Simulation summary

At the revTPSS level, MoWO5 (Amm2, orthorhombic) (+3.6% biaxial strain parallel to (001), zero out-of-plane strain) shows a DOS near EF (about ±0.2 eV) of 0.408 states/eV per atom.

According to PW91, YFe5 (P6/mmm) (-2% biaxial strain in the (0001) plane) has a DOS near EF (about ±0.2 eV) of 0.858 states/eV per atom, a DOS spin polarization near EF of 2.57 % and a largest on-site spin moment of 1.938 μ_B.

At the DFT-PBE level, lutetium nickel borocarbide (LuNi2B2C) (I4/mmm, tetragonal) shows a DOS near EF (about ±0.2 eV) of 0.492 states/eV per atom.

According to DFT (LDA), AuAg2PdIn (R3m) (-3.6% biaxial strain in the (0001) plane) has a DOS near EF (about ±0.2 eV) of 0.323 states/eV per atom.

According to DFT (r2SCAN), TiGeSi (Fdd2, orthorhombic) (+1.6% biaxial strain parallel to (001), zero out-of-plane strain) has a DOS near EF (about ±0.2 eV) of 0.349 states/eV per atom.

According to RPBE, Re2GaCsO6 (P4/mmm, tetragonal) has a DOS near EF (about ±0.2 eV) of 0.559 states/eV per atom, a DOS spin polarization near EF of -20.50 % and a largest on-site spin moment of 0.128 μ_B.

At the DFT-PBEsol level, Hf5Si4N (R-3m) shows a DOS near EF (about ±0.2 eV) of 0.412 states/eV per atom.

At the AM05 level, Sn2InPd (P-3m1, trigonal) shows a DOS near EF (about ±0.2 eV) of 0.406 states/eV per atom and an average band velocity magnitude at EF of 7.335 10⁵ m/s.

At the DFT (r2SCAN) level, AlRe2B2 (Cmmm, orthorhombic) shows a DOS near EF (about ±0.2 eV) of 0.278 states/eV per atom.

At the DFT-PBEsol level, AlCu2Ag2 (R3m, rhombohedral) ([0001] axis strained uniaxially by +3.6%) (remark: doubtful: the k-mesh, or the interpolation on it, may be too coarse) shows a DOS near EF (about ±0.2 eV) of 0.298 states/eV per atom.

According to DFT (LDA), Al4PtCo2Ru (Cmmm, orthorhombic) (biaxially strained by -1.5% in the (001) plane) has a DOS near EF (about ±0.2 eV) of 0.319 states/eV per atom, a strain-induced change in total energy of 5.468 meV per atom and a mean in-plane stress (negative in compression) of -5.058 GPa.

According to DFT-PBE, Mo3Zr3Si2 (R32, rhombohedral) (biaxially strained by -2% in the (0001) plane) has a DOS near EF (about ±0.2 eV) of 1.106 states/eV per atom.

According to DFT-PBE, Si2GeSn (P3m1, trigonal) has a DOS near EF (about ±0.2 eV) of 0.106 states/eV per atom.

At the DFT-PBEsol level, Al2AuPd4Li (R-3m, rhombohedral) shows a DOS near EF (about ±0.2 eV) of 0.376 states/eV per atom.

At the DFT (LDA) level, PtAgCuAl (Pmmm) shows a DOS near EF (about ±0.2 eV) of 0.370 states/eV per atom and an average band velocity magnitude at EF of 7.193 10⁵ m/s.

According to DFT-PBEsol, ZrTiSe4 (Cmmm) (remark: doubtful) has a DOS near EF (about ±0.2 eV) of 0.158 states/eV per atom.